First-principles data

Mo at the Σ9 (221)[1-10] symmetric tilt grain boundary in fcc Ir, substituted for Ir, areal solute concentration 2.25 atoms/nm² by PBEsol + Landauer transport (remark: the same calculation in r2SCAN missed its lab check on pure metals' clean boundaries; may not be converged) -> impurity-induced excess boundary resistance (resistance × area) 0.107 fΩ m², areal resistance 0.717 fΩ m², mean reflection coefficient for electrons 58.6 %, area-normalised Landauer conductance, G/A 0.8180 ×10¹⁵ S/m²
Ga7AlAs8 [F-43m], Sr on Ga's site, an ordered alloy, on the 24g site with 4 As neighbours at a mean 2.46 Å by DD-RSH-CAM (remark: a further charge may be stable; this method missed its lab check) -> most positive thermodynamically stable charge state 0.00 e, q_min (lowest stable charge state) -1 e
amorphous phase of In-Ga-Zn-O with 2:1:2 cation stoichiometry, O atom (bonded to 2 In and 2 Zn; 3.79 Å from the defect) at interstitial H (charge -1; as a hydroxyl; nearest metals In at 2.6 Å, Zn at 2.6 Å, Zn at 2.6 Å, In at 2.7 Å and In at 2.8 Å) by HSE06 on r²SCAN geometries (remark: such values missed their lab check; a learned potential made the glass; it may ionize in a larger cell; metals trap two of the electrons, and in HSE06 such forms are almost never as stable as charge +1) -> ¹⁷O quadrupolar coupling constant C_Q 1.91 MHz
hydroxylated rutile SnO2(110), with 4.7 terminal OH and 4.7 bridging OH per nm², etch step *Sn + *OH + HCl(g) + H2O(g) → *Sn-Cl + H2O(g) + H2O(g) (HCl turning OH into H2O, with H2O as the proton's relay), in-plane cell area of 1.29 nm² by HSE06-D3(BJ)//r²SCAN+rVV10 (remark: not checked against measurements; a barrierless path may exist; sensitive to the slab's thickness) -> transition-state energy relative to the separated reactants -0.52 eV, transition-state energy relative to the adsorbed products 0.99 eV, effective barrier (largest energy rise from an earlier to a later state along the pathway, including desorption) 1.02 eV
W [Im-3m, cubic], randomly distributed Ar_W substitutional defects, N_defects/N_sites = 6.0/100 by r²SCAN on PBEsol geometries -> Fermi-level DOS per atom 0.46 states/(eV atom)
Ga on Zr's site in amorphous Zr41Si11N48, mean over sites by r2SCAN (remark: not checked against measurements; a learned potential made the glass; some hops differ from the host atom's; sites were chosen for an easy hop of the host's atom) -> vacancy binding energy, E_b, with a neighbouring Zr vacancy (positive if attractive) -0.12 eV, E_a(vacancy hop) − E_a(Zr self-hop), from barrier difference minus vacancy binding -0.92 eV
dissociation step *SiH(CH3)3 → *SiH(CH3)2 + *CH3 on F/Ru(0001) with 11.8 F atoms per nm² already on the surface, A = 1.02 nm² by r²SCAN+rVV10//rev-vdW-DF2 (remark: the same calculation in rev-vdW-DF2 missed its lab check on clean surfaces' barriers; only an estimate, as no saddle converged) -> E_a from the adsorbed reactant 1.68 eV, E_a,app (from the gas-phase reactant) 0.70 eV
fluorinated monoclinic HfO2(-111), with 18.3 F per nm², C atom (bonded to 3 F and C) of intact adsorbed CF3COOH, coverage 0.76 per nm² by r²SCAN ΔSCF on r²SCAN+rVV10 geometries (remark: not checked against measurements; the surface is metastable, as it has a lower form; a bond of the surface opens) -> ΔE_B(C 1s) relative to C coordinated by 3 F and one C in CF3COOH gas -0.08 eV, initial-state C 1s binding energy shift with respect to C bound to 3 F and another C in gaseous CF3COOH 0.90 eV, core-hole screening contribution to the C 1s binding energy shift with respect to C bound to 3 F and another C in gaseous CF3COOH -0.98 eV